## amorphous In-Ga-O with In:Ga = 2:1, In atom (bonded to 5 O; 2.90 Å from the defect) at interstitial H (charge -1; as a hydroxyl; nearest metals Ga at 2.5 Å, In at 2.5 Å, In at 2.9 Å, In at 2.9 Å and Ga at 2.9 Å)
LAK on r2SCAN geometries results
remark: such values missed their lab check, which had only other elements; a learned potential made the glass; metals trap two of the electrons, and in HSE06 such forms are almost never as stable as charge +1; includes a lasting rearrangement of the glass
quadrupole coupling C_Q of ¹¹⁵In: -145 MHz

## W2C (P-31m), dissolved Re, Δμi ≤ 0 and vacancy E_f ≥ 0 as the only bounds on the rich limits, no limits from other compounds
r²SCAN results
remark: this method missed its lab check
equilibrium activation energy of diffusion by W vacancies, from its most stable site (W-rich): 3.92 eV
equilibrium activation energy of diffusion by W vacancies, from its most stable site (C-rich): 3.88 eV

## sapphire (Al2O3), Al-site Au, charge 0, spin 1, about C3 symmetry, nucleus: Al with 6 O at 1.82 to 1.99 Å, 3.25 Å from the atom with the most spin, mean of 3 alike
r2SCAN on HSE06 geometries results
remark: the isotropic part lacks core polarization
isotropic ²⁷Al hyperfine coupling a: -2.45 MHz
axial ²⁷Al hyperfine coupling b (A∥ = a + 2b): 0.36 MHz

## reaction NiO(iPr-dad)* → Ni(iPr-dad)* + O* on Ni(111), iPr-dad: 1,4-diisopropyl-1,4-diazabutadiene
rev-vdW-DF2 results
remark: the saddle has no imaginary mode on a rigid slab
Ni-O distance in the transition state (breaking bond): 2.42 Å
net Bader charge on the adsorbate in the transition state: -0.80 e
zero-point correction to the forward barrier: -0.02 eV

## interstitial Si near the interface of SiO2 on Si(001) (model 3), 1.0 Å into the amorphous SiO2 from interface 1, bonded to 3 O at charge +2, bonded to 1 H + 3 Si at charge 0
HSE06 results
remark: one site in one model; one charge is only metastable; includes a wider rearrangement of the stack; the defect moves or rebonds away from this site; this method missed its lab check; includes rebonding
vertical level above valence band of Si (charge +1 to 0): 0.89 eV
relaxation energy after the vertical transition (charge +1 to 0): 2.15 eV
mass-weighted displacement ΔQ between the charge states (+1/0): 15.4 amu^½ Å

## Ta(CH3)3Cl2* dissociation to Ta(CH3)2Cl2* and CH3* on the Al-terminated Al3Ta(110) surface at a precoverage of 17.2 H nm⁻², in-plane cell area 1.4 nm²
rev-vdW-DF2 results
remark: this method missed its lab check on clean surfaces' barriers; the surface itself rearranges; the layer rearranges into a higher form than its reference, and a lower one may exist; the search may have missed a lower arrangement of the layer; may include a further rebuilding of the surface; only an estimate, as no saddle converged; DFT didn't follow the whole path; the clean surface's value is doubtful; it binds differently on the clean surface
energy of the transition state less that on the clean surface, both relative to the gas: 0.52 eV

## Si-Si cleavage by OH⁻(aq) in SiGe modeled as the Si(OH)3-Si(SiH3)(GeH3)2 cluster, associative attack at 1 molar etchant, with 3 more water molecules included explicitly
ωB97M-V/SMD//B3LYP-D4 results
remark: this method missed its lab check; in ωB97M-V/SMD it lies below a neighboring minimum, so is no barrier from that side
Gibbs energy of the second transition state relative to the separated reactants (Si-Si breaks, 25 °C): 1.8 kJ/mol

## gaseous CoCp(CO)(OH2), name: aqua(carbonyl)(cyclopentadienyl)cobalt
r2SCAN-D4//ωB97X-D3(BJ) results
remark: not checked against measurements
anion vertical detachment energy (the anion is in loosely held pieces): 1.99 eV